DFT results

m-HfO2, pair made of aluminum at the hafnium position and nitrogen at the oxygen position (Al_Hf–N_O), charge -1, spin 1/2, on the O site with 3 Hf at a mean 2.08 Å, about C1 symmetry, nucleus: Hf with 6 O at 2.04 to 2.27 Å and 1 N at 2.20 Å, 2.2 Å from the atom with the most spin by HSE06 (remark: this charge is never the stable one; the isotropic part lacks core polarization) => ¹⁷⁷Hf HFC principal value Aii (lowest in magnitude) -22.8 MHz, ¹⁷⁷Hf principal hyperfine coupling constant (middle by magnitude) -23.6 MHz, ¹⁷⁷Hf A-tensor eigenvalue of largest magnitude -25.4 MHz